## Cl-terminated α-cristobalite SiO2(101) (4.9 Cl nm⁻²), etch step (*O)3SiCl + HF(g) → (*O)2SiClF + *OH (HF breaking the Si-O back bond), computational cell spanning 1.63 nm² in the surface plane
r2SCAN+rVV10 results
remark: charges from the smooth valence density
total QTAIM charge of the gas-derived atoms at the transition state: -0.10 e
total Bader charge of the gas-derived atoms in the adsorbed product state: -0.15 e